DFT results

crystal & space group & system & functional & remark & result \\
\hline
tetragonal SbSn$_{3}$Y$_{2}$ & I4$_{1}$/amd, tetragonal & neutral Sn vacancy defect (Vac$_{\mathrm{Sn}}$) (12-fold site), calculated in a cell of 24 atoms & DFT (PBEsol) & - & electronic density of states near the Fermi level (within about 0.4 eV) 0.472 states/eV per atom \\
monoclinic Ag$_{7}$Al & C2/m, monoclinic & neutral Al-on-Ag antisite defect (Al$_{\mathrm{Ag}}$) (next to 12 Ag), calculated in a cell of 32 atoms & DFT (r2SCAN) & - & electronic density of states near the Fermi level (within about 0.4 eV) 0.278 states/eV per atom \\
tetragonal Al$_{2}$AuCaPt & P4/nmm, tetragonal & - & OFR2 & - & electronic density of states near the Fermi level (within about 0.4 eV) 0.497 states/eV per atom \\
ScAlGe & P4/nmm & neutral Sc interstitial, 24-atom cell & DFT (LDA) & - & electronic density of states near the Fermi level (within about 0.4 eV) 0.558 states/eV per atom \\
orthorhombic Al$_{3}$BaPd$_{2}$ & Cmcm, orthorhombic & - & DFT (r2SCAN) & - & electronic density of states near the Fermi level (within about 0.4 eV) 0.425 states/eV per atom \\
La2Ni2Ga & Cmmm & neutral La vacancy, 30-atom cell & DFT (r2SCAN) & - & electronic density of states near the Fermi level (within about 0.4 eV) 0.722 states/eV per atom \\
tetragonal CuHfTi & P4/mmm, tetragonal & - & SG4 & - & electronic density of states near the Fermi level (within about 0.4 eV) 0.714 states/eV per atom \\
trigonal GeHfTi & P31m, trigonal & neutral Ti vacancy defect (Vac$_{\mathrm{Ti}}$), calculated in a cell of 27 atoms & rev-vdW-DF2 & - & electronic density of states near the Fermi level (within about 0.4 eV) 0.811 states/eV per atom \\
hexagonal CaRh$_{3}$Sn$_{2}$ & P6mm, hexagonal & neutral Rh vacancy defect (Vac$_{\mathrm{Rh}}$), calculated in a cell of 36 atoms & DFT (PBEsol) & - & electronic density of states near the Fermi level (within about 0.4 eV) 0.516 states/eV per atom \\
Sr2Pd3 & C2/c & Ca substituting for Sr, 1 in 12 & DFT (PBEsol) & - & electronic density of states near the Fermi level (within about 0.4 eV) 0.325 states/eV per atom \\
HfTi2Bi & P21/m & - & vdW-DF & - & electronic density of states near the Fermi level (within about 0.4 eV) 0.801 states/eV per atom \\
tetragonal FePt$_{4}$Rh$_{5}$ & P4/mmm, tetragonal & - & DFT (LDA) & not the ground state & electronic density of states near the Fermi level (within about 0.4 eV) 1.573 states/eV per atom; maximum local spin moment 0.000 μB; DOS spin polarization near E$_{F}$ 4.47 % \\
Ru7Ni3 & P-6m2 & Co substituting for Ru (site 2 of 4), 14.3% Co & BLYP & - & electronic density of states near the Fermi level (within about 0.4 eV) 1.375 states/eV per atom; DOS spin polarization near E$_{F}$ -13.02 %; net spin magnetisation per cell 2.001 μB; maximum local spin moment 1.166 μB \\
tetragonal CSi$_{7}$ & P$\bar{4}$m2, tetragonal & B-for-Si substitution (B$_{\mathrm{Si}}$) (site 2 of 4), on 1 of 28 sublattice sites & GFN1-xTB (tight binding) & - & electronic density of states near the Fermi level (within about 0.4 eV) 0.189 states/eV per atom \\
tetragonal InMg$_{14}$Sn & P4/mmm, tetragonal & - & hybrid DFT (HSE06) & - & electronic density of states near the Fermi level (within about 0.4 eV) 0.352 states/eV per atom \\
AlC$_{3}$Ta$_{4}$ MAX phase & - & Na-for-Ta substitution (Na$_{\mathrm{Ta}}$) (3-fold site), Na doping level: 3.12% & MGGAC & - & electronic density of states near the Fermi level (within about 0.4 eV) 0.257 states/eV per atom \\